DFT results

Task: estimate the r2SCAN+rVV10 result for one He atom in Si$_4$O$_5$N$_2$ in non-crystalline form (saddle-point configuration at one model cell's migration bottleneck, inside a ring containing 7 Si, 3 N and 4 O, centre 2.21 Å from the nearest atom of the guest-free glass, minimum guest–host distance 2.33 Å (He–O)) (remark: a learned potential made the glass).
Answer: net atomic charge on He (Bader) -0.02 e, largest single-atom displacement of the glass network 0.12 Å and energy cost of deforming the glass 0.03 eV

Task: estimate the r2SCAN+rVV10 result for one He atom in Nb$_2$O$_5$ in non-crystalline form (lowest-energy interstitial site of one cell, centre 2.77 Å from the nearest pristine host atom, shortest contact with the host He···O 2.80 Å, static configuration) (remark: a learned potential made the glass).
Answer: net atomic charge on He (Bader) -0.01 e, largest single-atom displacement of the glass network 0.03 Å and energy cost of deforming the glass 0.00 eV